Calculated properties

formula	symmetry	case	method	remark	result
gas-phase dissociative ionization e⁻ + Zr(MeCp)2Me → Zr(MeCp)2⁺ + CH3 + 2 e⁻	-	-	PBE0-D3(BJ)//ωB97X-D3(BJ)	not checked against measurements	thermodynamic energy threshold E_thr at 0 K 7.89 eV
gaseous SO2H2	-	name: dihydridodioxosulfur	CCSD(T)//ωB97X-D3(BJ)	the ion is at best metastable; a dipole-bound anion wouldn't show in this basis	EA (adiabatic) -0.16 eV
gas-phase reaction Al(NMe2)3 → Al(NMe2)2 + NMe2	-	-	PBE0-D3(BJ)	not checked against measurements	bond dissociation energy at 298 K (as an enthalpy) 364.9 kJ mol⁻¹; ΔS of reaction at T = 298 K and p = 1 bar 206 J/(mol K)
SiH3(NMe2) adsorbed on fluorinated monoclinic HfO2(001), with 7.6 bridging F per nm²	-	intact molecule, surface coverage 0.95 nm^-2	ωB97M-V//r2SCAN+rVV10	not checked against measurements; one of several forms of this termination; the surface is metastable, as it has a lower form; at best metastable, as a reacted form is lower in r2SCAN+rVV10	E_slab+ads − E_slab − E_ads,free -1.43 eV
wurtzite AlN co-doped with Mg (25% of cation sites) and Ti (25% of cation sites)	-	zero stress, one Al24Mg12Ti12N48 special quasirandom structure (SQS)	r2SCAN+rVV10	not checked against measurements	lattice parameter a 3.230 Å; c 5.011 Å
amorphous InGaZnO_x (In/Ga/Zn molar ratio 1/3/6)	-	Zn atom (bonded to 3 O; to 4 O without the defect; 1.72 Å from the defect) at an O vacancy (charge 0; the missing O was bonded to 1 In, 1 Ga and 2 Zn; nearest metals Ga at 1.7 Å, Zn at 1.7 Å, Zn at 1.9 Å, In at 2.8 Å and Ga at 3.5 Å)	r2SCAN	such values missed their lab check; a learned potential made the glass	⁶⁷Zn quadrupole coupling constant (C_Q) 24.7 MHz; asymmetry parameter of the nuclear quadrupole interaction 0.63
amorphous InGaZnO4 (a-InGaZnO4)	-	Ga atom (with a share of the trapped electrons; neighbours O at 1.86, 1.95 and 1.96 Å; nearest metal Zn at 2.80 Å; 3.11 Å from the defect) at an O vacancy holding one H (charge -1; as H on metal; the missing O was bonded to 2 Ga and 1 Zn; nearest metals Ga at 1.9 Å, Zn at 2.5 Å, Ga at 2.9 Å, Ga at 3.1 Å and In at 3.6 Å)	r2SCAN	a learned potential made the glass; metals trap two of the electrons, and in HSE06 such forms are almost never as stable as charge +1; includes a lasting rearrangement of the glass	additional s electron count in the atom's sphere compared with its defect-free value 0.10
Si–Ge bond oxidation in Si(GeH3)2F-GeH3 (SiGe cluster model) by aqueous H2O2	-	stepwise oxidative pathway, 1 M etchant, 3 added explicit waters	ωB97M-V/C-PCM//B3LYP-D4	this method missed its lab check; ωB97M-V's barriers for Ge and SiGe are far above those from measured etch rates	Gibbs energy of activation at 25 °C taken as the largest increase from the reactants or any preceding minimum 84.5 kJ mol⁻¹; log₁₀(k_TST/s⁻¹) per bond (25 °C, [etchant] = 1 M) -2.0
F_O defect in a-In-Zn-O (In/Zn = 1/5)	-	O position with first-shell Zn at 2.00, 2.11 Å and In at 2.15, 2.21 Å in the undefected host, E_F at the CB minimum, (1/2)F2 and (1/2)O2 as energy references	r2SCAN	a learned potential made the glass; not checked against measurements; one site in one model	formation energy in charge state +1 -1.71 eV
the gas-phase dissociative electron attachment e⁻ + IrF2Cl2 → IrFCl2 + F⁻	-	-	PBE0-D3(BJ)//ωB97X-D3(BJ)	not checked against measurements	thermodynamic energy threshold E_thr at 0 K 0.15 eV
Ru_i in amorphous Nb2O5	-	total charge +3, sample mean over the set of cells	r2SCAN+rVV10 on r2SCAN geometries	not checked against measurements; a learned potential made the glass	E_m (10 Å, from lowest-energy site) 2.24 eV
3C-silicon carbide	-	(V(C) + H(i)) complex, ground-state configuration in each charge state	r2SCAN	not checked against measurements	minimum principal component of the elastic dipole tensor for q = 0 (positive = expansive) -11.1 eV; intermediate principal elastic dipole component, charge 0 (sign convention: positive = expansive) 7.1 eV; largest eigenvalue of the defect force-dipole tensor at charge 0 (positive when the defect expands the lattice) 10.5 eV
TS2 (aqueous Ge–Si cleavage by HF2⁻, GeH2(OH)-SiH3 cluster model of SiGe)	-	3 further explicit waters, etchant at 1 mol/L, direct path with no adduct; at this point: 2 H transfers	ωB97M-V/SMD//B3LYP-D4	-	IAO partial charge of the central Ge 1.23 e; leaving-silicon IAO charge -0.13 e
amorphous InGaZnO_x (In/Ga/Zn molar ratio 4/2/3)	-	Zn atom (bonded to 4 O; 2.45 Å from the defect) at interstitial H (charge -1; as a hydroxyl; nearest metals Zn at 2.5 Å, In at 2.5 Å, In at 2.5 Å, In at 2.7 Å and Zn at 2.9 Å)	r2SCAN	such values missed their lab check; a learned potential made the glass; it may ionize in a larger cell; metals trap two of the electrons, and in HSE06 such forms are almost never as stable as charge +1	⁶⁷Zn quadrupole coupling constant (C_Q) 27.5 MHz; asymmetry parameter of the nuclear quadrupole interaction 0.57
hydroxylated anatase TiO2(001), with 4.7 terminal OH per nm², after adsorbing 3.1 HCl per nm²	-	reaction HCl(g) → HCl(surface, split or whole), 1.28 nm² cell	HSE06//r2SCAN+rVV10	not checked against measurements	average ΔE of reaction over the coverage range from zero to the present coverage -0.76 eV; mean differential reaction energy over the coverage step from 1.6 per nm² to this coverage -0.78 eV
reaction Al(EtCp)Cl* → Al(EtCp)* + Cl* on Al-terminated RuAl(100)	-	-	harmonic transition-state theory on rev-vdW-DF2	this method missed its lab check on barriers; a lower minimum than the products' lies just after the saddle	log10 of the reverse rate constant in s⁻¹ at 300 °C, per site at unit coverages 12.4
gas-phase dissociative electron attachment e⁻ + SnCp(OH) → Sn(OH)⁻ + Cp	-	-	ωB97M-V//ωB97X-D3(BJ)	not checked against measurements	thermodynamic energy threshold E_thr at 0 K 1.85 eV
B–Mg pair (neutral atoms, isolated)	-	collision treated classically, repulsive wall only, lowest state found, as a function of relative translational energy	scalar-relativistic ωB97M-V	not checked against measurements	momentum-transfer cross section at 100 eV 1.60 Å²; momentum-transfer cross section at 300 eV 0.770 Å²; momentum-transfer cross section at 1000 eV 0.297 Å²; momentum-transfer cross section at 3000 eV 0.0964 Å²
β-silicon nitride	-	point defect Ir(Si), net magnetization 0 μB (q = -3), 1 μB (q = -4)	HISS	a lower electronic state was found; an unsure charge correction; such barriers missed their lab check, and real ones can be far lower	height of the crossing point above the initial-state minimum in the configuration coordinate diagram, electron capture at q = -3 0.05 eV; non-radiative electron-capture barrier by Marcus theory, starting from charge state -3 0.01 eV
gas-phase dissociation TaF4(NHMe) → TaF4 + NHMe	-	-	r2SCAN-D4//ωB97X-D3(BJ)	not checked against measurements	ΔE_diss(0 K) 3.89 eV
amorphous SiO2 surface with an OH density of 4.1 nm⁻²	-	reaction [C4H9O3P]H* + RuCp2 → [C4H9O3P]Ru(C5H5)* + CpH (RuCp2 = bis(cyclopentadienyl)ruthenium) at a full inhibitor layer of butylphosphonic acid (bound by BuPO3H2 + OH* → PC4H10O3* + H2O; 3.4 per nm²), slab cell with a surface area of 1.45 nm²	optB88-vdW//r2SCAN+rVV10	not checked against measurements; one patch of a glass that a learned potential made; the slab has a lower form	transition-state energy relative to the separated reactants 1.55 eV; activation energy E_a referenced to the adsorbed state 2.58 eV; energy of the adsorbed products relative to the separated reactants 0.30 eV; net reaction energy with reactants and products at infinite separation 1.42 eV
wurtzite GaN with Zn on 8.33% of the cation sites and Zr on 8.33% of the cation sites	-	(0001) film at 0% biaxial strain, one quasi-random Ga40Zn4Zr4N48 cell	r2SCAN+rVV10	not checked against measurements	c-axis longitudinal speed of sound under open-circuit conditions 7.58 km s⁻¹
gaseous W(OMe)2	-	name: dimethoxotungsten	binary-encounter-Bethe (BEB) theory on Hartree-Fock orbitals with an ωB97M-V threshold	not checked against measurements; Hartree-Fock's electronic state may differ from DFT's; a ground state's spin is unsure	Maxwellian-averaged ionization rate coefficient at an electron temperature of 2 eV 1.1e-15 m³/s; Maxwellian-averaged ionization rate coefficient at an electron temperature of 3 eV 5.3e-15 m³/s; Maxwellian-averaged ionization rate coefficient at an electron temperature of 5 eV 2.5e-14 m³/s; Maxwellian-averaged ionization rate coefficient at an electron temperature of 10 eV 1.1e-13 m³/s
tungsten trioxide	P21/c	point defect Na(i)	HSE06	-	nearest-neighbour distance d_NN of Na (neighbour: O), charge +1 2.34 Å; nearest-neighbour distance d_NN of Na (neighbour: O), charge 0 2.34 Å
amorphous InGaZnO_x (In/Ga/Zn molar ratio 1/3/2)	-	Zn atom (bonded to 5 O at 1.95 to 2.21 Å), sample 2, generated by quenching, no defect introduced	LAK on r2SCAN geometries	such values missed their lab check; a learned potential made the glass	⁶⁷Zn quadrupole coupling constant (C_Q) -30.1 MHz
otherwise hydrogen-covered silicon (001)-(2×1) surface	-	reaction SiH2CH3* → SiH* + CH4(g) (elimination from an adsorbed fragment; the group's CH3 leaves with one of its own H atoms) at the two atoms of one dimer (Ge-SiH2CH3 and Ge-H), lateral cell area of 2.36 nm²	rev-vdW-DF2//r2SCAN+rVV10	not checked against measurements	forward activation energy 2.61 eV; reverse reaction barrier relative to the adsorbed product state 1.13 eV
a-In-Zn-O (cation ratio In:Zn = 1:1)	-	O atom (bonded to 1 In and 2 Zn; 3.50 Å from the defect) at interstitial H (charge -1; as H on metal; nearest metals Zn at 1.7 Å, In at 1.8 Å, In at 3.1 Å, Zn at 3.1 Å and In at 3.3 Å)	HSE06 on r2SCAN geometries	such values missed their lab check; a learned potential made the glass; usually not the lowest form at this charge; includes a lasting rearrangement of the glass	oxygen-17 quadrupolar coupling C_Q 4.52 MHz
gaseous TiCpCl3	-	10 Pa in 100 Pa of N2	unimolecular rate theory on CCSD(T)//PBE0-D3(BJ)	the same calculation in ωB97M-V missed its lab check on main-group rates	log10 of an upper bound on the total one-step unimolecular decomposition rate in s⁻¹ at 100 °C -26.4; log10 of an upper bound on the total one-step unimolecular decomposition rate in s⁻¹ at 200 °C -16.8; log10 of an upper bound on the total one-step unimolecular decomposition rate in s⁻¹ at 300 °C -10.5; log10 of an upper bound on the total one-step unimolecular decomposition rate in s⁻¹ at 400 °C -6.1; lower-limit temperature for total one-step unimolecular decomposition at 0.01 s⁻¹ 530 °C
the gas-phase dissociative ionization e⁻ + ReO3F → ReO3 + F⁺ + 2 e⁻	-	-	r2SCAN-D4//ωB97X-D3(BJ)	not checked against measurements	thermodynamic energy threshold E_thr at 0 K 23.17 eV
reaction [Sn(HO2)2(OH)4]²⁻ + H2O2 ⇌ [Sn(HO2)3(OH)3]²⁻ + H2O in aqueous solution	-	ligand, in any protonation state: peroxide	r2SCAN-D4/SMD//B3LYP-D4 with 12 explicit outer waters	not checked against measurements, and ωB97M-V/SMD's mean absolute error on binding constants is 1.8 log units	logarithm of the equilibrium constant (log_10 K) at 25 °C 2.6
gaseous FeCpCl(CO)2	-	name: dicarbonylchloro(cyclopentadienyl)iron	B2GP-PLYP-D3(BJ)//ωB97X-D3(BJ)	not checked against measurements; spin-contaminated	EA_vert 0.67 eV; EA (adiabatic) 1.32 eV; vertical electron detachment energy of the anion 2.10 eV
Kr–Pd pair (neutral atoms, isolated)	-	lowest-energy electronic solution found, vs. two non-interacting atoms	scalar-relativistic LDA	not checked against measurements	interaction potential at an internuclear distance of 1.3 Å 45.43 eV; interaction potential at an internuclear distance of 1.4 Å 28.63 eV; interaction potential at an internuclear distance of 1.5 Å 17.78 eV; interaction potential at an internuclear distance of 1.6 Å 10.74 eV; interaction potential at an internuclear distance of 1.8 Å 3.299 eV; interaction potential at an internuclear distance of 2 Å 0.421 eV